Computed values

hybrid DFT (HSE06) gives Ni₁₁AgZnSb₃ [P4mm] a density of states N(E) averaged over approximately E_F ± 0.4 eV of 0.416 states/eV per atom.
DFT-PBEsol predicts that PbSn₂ZnSe₄ [P2/m] has a volume of 24.9 A^3/atom.
HSE12s gives a V₂MoGe₆(0 0 1) slab [C222] (19.7 Å slab) a calculated bandgap energy of 0.00 eV.
MACE-MPA-0 (machine-learned potential) gives Ca₃SeC₃ [P6̄m2] an E_form of -0.67 eV per atom.
sX-LDA gives ordered Mg₀.₅Hg₀.₅Se [Cm] a calculated bandgap energy of 1.26 eV.
r2SCAN+SOC predicts that the Zr_Y defect (site 2 of 2) in LaY₄Cu₅ [P4/mmm] (sublattice concentration 1/16) (remark: doubtful: it includes the strain energy of another functional's geometry) has a substitution energy E_sub of 0.33 eV.
DFT-PBEsol gives VMn₂Co [Fm3̄m] (remark: doubtful; without LO-TO splitting) a highest phonon wavenumber at q = 0 (without LO–TO splitting) of 268 cm^-1.
mBEEF predicts that a (010)-oriented film of TiNiCu₂ (approximately 8 Å thick, indexed in the unit cell of the ordered structure) has a density of states N(E) averaged over approximately E_F ± 0.2 eV of 0.694 states/eV per atom.